First-principles data

GaSbP2 (P-4m2, #115), on the lattice of GaAlP2
functional: r2SCAN meta-GGA
density of electronic states g(E) within roughly 0.2 eV on either side of the Fermi level: 0.556 states/eV per atom

rhombohedral lanthanum aluminate, +3% biaxial strain in the (0001) plane
functional: DFT-LDA
directionally averaged hole effective mass (harmonic mean): 1.016 m0
energy relative to the unstrained structure: 24.96 meV per atom
half-trace of the in-plane stress tensor (compression negative): 12.44 GPa

PbTiO3 (lead titanate) (Pm-3m, #221), on the lattice of PbHfO3
functional: GW (G₀W₀@PBE)
calculated band gap E_g: 2.53 eV

ordered Sc0.5Al0.5N (C2/m, #12), +2% biaxial strain in the (001) plane
functional: DFT-LDA
V/N: 9.8 Å³ per atom

VSnS4 (P3m1, #156), -0.5% biaxial strain in the (0001) plane
functional: PBE+D3(BJ)
largest on-site spin moment: 1.103 μ_B
energy relative to the unstrained structure: 0.577 meV per atom
half-trace of the in-plane stress tensor (compression negative): -0.840 GPa

NbTaSe2Te2 (P-6m2, #187), at 3 GPa
functional: PBE+D3(BJ)
V/N: 22.0 Å³ per atom

AlCu (R-3m, #166)
functional: r2SCAN meta-GGA
unit-cell edge length a: 2.741 Å
c-axis length: 12.27 Å
mass density: 5.649 g/cm3
mean nearest-neighbour distance: 2.586 Å
lab value: AlCu (η, C2/m): density 5.31 g/cm³

MnFe5Se6 (P-3m1, #164), -1.2% biaxial strain in the (0001) plane
functional: DFT-LDA
V/N: 13.4 Å³ per atom

YAl2InN4 (P2/m, #10), on the lattice of YSc2InN4
functional: HSE06 hybrid DFT
calculated band gap E_g: 1.59 eV

Ba2MnFeF8 (P21/m, #11)
functional: PBE+U
magnetization M: 0.08 μB per atom

SrCuSnO4 (I4mm)
functional: DFT (PBEsol)
V/N: 12.5 Å³ per atom

TiSiO4 (titanium orthosilicate) (P2, #3)
functional: rigid-ion Morse (force field)
remark: without LO-TO splitting
highest Γ-point phonon frequency: 1028 cm^-1